DFT results

formula  space group  case  theory  result
rhombohedral KInO2  R-3m  -  DFT (PBEsol)  lowest optical phonon at the zone centre (negative if imaginary) 113.2 cm⁻¹; mean electronic relative permittivity 3.933; long-wavelength refractive index (mean over directions) 1.983; birefringence (extraordinary less ordinary index) -0.183
cubic Fr2NaGaF6  Fm-3m  -  PET-MAD-S 1.6 (machine-learned potential)  lowest optical phonon at the zone centre (negative if imaginary) 36.61 cm⁻¹
B2Cl3I3  Pm  at 3 GPa  r2SCAN+D3(BJ)  lowest optical phonon at the zone centre (negative if imaginary) 39.24 cm⁻¹
rhombohedral In3GaP3Sb  R3m  -  MACE-MPA-0 (machine-learned potential)  lowest optical phonon at the zone centre (negative if imaginary) 39.18 cm⁻¹
monoclinic TaAu5  C2/m  6 GPa  DFT (PBEsol)  lowest optical phonon at the zone centre (negative if imaginary) 50.63 cm⁻¹
D022 NbGa3  -  uniaxial strain ∥ [001]: +1.6%  HSE06 hybrid DFT  lowest optical phonon at the zone centre (negative if imaginary) 88.10 cm⁻¹
trigonal PbCr2O6  P-31m  -  DFT (PBEsol)  lowest optical phonon at the zone centre (negative if imaginary) -116.7 cm⁻¹
Sn2GeSe3  P3m1  -  r2SCAN meta-GGA  lowest optical phonon at the zone centre (negative if imaginary) 46.55 cm⁻¹
AuAlTe2  I-42d  -  optB88-vdW  lowest optical phonon at the zone centre (negative if imaginary) 13.77 cm⁻¹
trigonal ordered Hg0.5Zn0.5Se  P3m1  -  Stillinger-Weber (force field)  lowest optical phonon at the zone centre (negative if imaginary) 34.90 cm⁻¹
KAgSnF6  P312  -  DFT (PBEsol)  lowest optical phonon at the zone centre (negative if imaginary) 28.56 cm⁻¹; mean electronic relative permittivity 2.123; long-wavelength refractive index (mean over directions) 1.457
trigonal HfRuI6  P-31m  -1.5% isotropic strain within the (0001) plane  r2SCAN+D3(BJ)  lowest optical phonon at the zone centre (negative if imaginary) -45.29 cm⁻¹